Calculated properties

Sc2O3 [C2/m]
functional: r2SCAN
lowest optical phonon at the zone centre (negative if imaginary): 104.3 cm⁻¹

Ir2PdGa3 [P4/mmm], +1.5% shear strain between [100] and [001]
functional: SCAN
density of states within about 0.2 eV of the Fermi level: 0.213 states/eV per atom

YSc3Al4Sn4 [Cm]
functional: LDA
density of states within about 0.4 eV of the Fermi level: 0.435 states/eV per atom

Mg2HgZn5Te8 [P3m1]
functional: SG4
volume: 29.9 Å³/atom